YCu2O4 (I41/a) was studied in SevenNet-0 (machine-learned potential), where its volume equals 11 A^3/atom.

Within DFT (PBEsol), In4B2P5As (P3m1) is found to have a volume of 21 A^3/atom.

Within r2SCAN meta-GGA, BaLuTe2Cl (P4/mmm) is found to have a volume of 35 A^3/atom.

Within rVV10, SnMoS4 (P2/m) is found to have a volume of 22 A^3/atom.

ZrTa3Al2 (Fmm2) was studied in r2SCAN meta-GGA, where its volume equals 18 A^3/atom.

Ni5GaAs (P4/mmm) was studied in HISS, where its volume equals 12 A^3/atom.

Within rev-vdW-DF2, ZrTeS4 (P2/m) is found to have a volume of 24 A^3/atom.

HfSc2Zn3 (P4/mmm) was studied in HSEsol, where its volume equals 18 A^3/atom.